DFT results

At the PBE+D3(BJ) level, wurtzite zinc sulfide [P6_3mc] shows an energy difference ΔE with respect to the zincblende phase of 3.80 meV/atom.

At the GGA-PBEsol level, 6H-silicon carbide [P6_3mc] (started as P63mc) shows an energy difference ΔE with respect to the zincblende phase of -1.13 meV/atom.

According to GGA-PBE, wurtzite boron phosphide (remark: doubtful: it includes the strain energy of another functional's geometry) has an energy difference ΔE with respect to the zincblende phase of 12.77 meV/atom.

According to PW91, hexagonal zinc selenide has an energy difference ΔE with respect to the zincblende phase of 4.88 meV/atom.